First-principles data

compound, symmetry, theory, V/N [Å3/atom]
Ag2 Al1 Ba1, #194, r2SCAN, 26.9
V2Pd8Zn, C2/m, r2SCAN, 14.6